Task: estimate the DFT (PBEsol) result for BaW₇O₉ [P4/mmm, no. 123].
Answer: formation energy -1.60 eV atom⁻¹

Task: estimate the DFT (PBEsol) result for Pd₄AuCuSn₂ [Pmmm, no. 47].
Answer: lowest zone-centre optic mode frequency (negative when imaginary) 55.48 1/cm

Task: estimate the MS2 result for ordered HgS₀.₃₇₅Se₀.₅Te₀.₁₂₅ [P4/mmm, no. 123] (remark: doubtful: it includes the strain energy of another functional's geometry).
Answer: formation energy -0.07 eV atom⁻¹

Task: estimate the r2SCAN+D3(BJ) result for C₆H₁₀Se₆ [C2, no. 5] (at p = 6 GPa).
Answer: length of lattice vector a 14.03 angstrom, length of lattice vector b 5.074 angstrom, cell length c 7.501 angstrom, mass density 3.722 g/cm³, nearest-neighbor distance averaged over all atoms 1.331 angstrom and mean distance between the Se site and its first-shell neighbors 1.780 angstrom

Task: estimate the DFT (PBEsol) result for Pt₂Sn₅ [R3̄m, no. 166].
Answer: elastic constant C33 126.8 GPa, elastic constant C44 31.17 GPa, polycrystalline Poisson's ratio ν (Hill average) 0.350, longitudinal wave speed c_L in a polycrystal 3.619 km s⁻¹, transverse elastic wave velocity in the polycrystal 1.736 km s⁻¹ and Θ_D (elastic) 203.2 K

Q: What does DFT (PBEsol) give for beta-Si₃N₄ ([0001] axis strained by -2.4%, remaining dimensions unchanged)?
A: The low-frequency dielectric constant is 8.1.
In experiments on unstrained Si3N4 (β, P63/m), the static permittivity is 7.9 (ceramic, 298 K).

Task: estimate the r2SCAN meta-GGA result for ordered Hg₀.₂Zn₀.₈S₀.₄Se₀.₆ [R3m, no. 160].
Answer: formation energy -0.74 eV atom⁻¹

Q: What does LDA (VWN) give for W2FePt9 [P4/mmm]?
A: The computed band-gap energy is 0.00 eV.

Q: What does DFT (PBEsol) give for TaRh3 [P63/mmc] (on the lattice of TaCo3)?
A: The K_0 is 705 GPa.

Q: What does HSE06 hybrid DFT give for pyrite-type PdSe₂ (at p = 4 GPa)?
A: The near-Fermi-level density of states (DOS, window half-width ≈ 0.4 eV) is 0.454 states/eV per atom.

Task: estimate the SevenNet-l3i5+D3(BJ) (machine-learned potential) result for ordered Hf₀.₇₅Zr₀.₂₅S₂ [R3̄m, no. 166] (+3.6% uniaxial strain parallel to [11̄00]).
Answer: average volume per atom 22.6 Å³ per atom

Q: What does PET-OMat-S (machine-learned potential) give for LaSm₃N₄ [Pm3̄m, no. 221] ([110] axis strained by -3.6%, remaining dimensions unchanged)?
A: The E_strain is 18.39 meV per atom and the stress along the uniaxial loading direction (positive for tension) is -10.03 GPa.